wurtzite Al0.75Sc0.25N co-doped with Mg (4.17% of cation sites) and Hf (4.17% of cation sites), unstressed, disorder represented by a single Al32Sc12Hf2Mg2N48 quasirandom cell by HSE06 (remark: the same calculation in r2SCAN+rVV10 missed its lab check) => thickness coupling coefficient kt² 19.0 %
wurtzite-structure AlN with 33.3% of its cation sites occupied by Er, unstressed, disorder represented by a single Al32Er16N48 quasirandom cell by r²SCAN+rVV10 (remark: this method missed its lab check) => thickness coupling coefficient kt² 14.2 %
wurtzite AlN with hafnium substituted on 6.25% of cation sites and a compensating cation-vacancy concentration of 2.08% of cation sites, (0001) film, -2% biaxial strain, one Al44Hf3N48 SQS by r2SCAN (remark: the same calculation in r2SCAN+rVV10 missed its lab check) => thickness coupling coefficient kt² 4.4 %
wurtzite AlN co-doped with Ga (12.5% of cation sites) and La (12.5% of cation sites), unstressed, disorder represented by a single Al36Ga6La6N48 quasirandom cell by r²SCAN+rVV10 (remark: this method missed its lab check) => thickness coupling coefficient kt² 5.9 %